First-principles data

With r²SCAN with the RPA's correction, we obtain for a neutral Pt vacancy in BaPt5 (P6/mmm) a platinum vacancy energy E_vac with the random-phase approximation (RPA) correction of 1.17 eV.
Calculations on a neutral Pt vacancy in LaPt3Be2 (P6/mmm) with r²SCAN with the RPA's correction yield a platinum vacancy energy E_vac with the random-phase approximation (RPA) correction of 3.16 eV.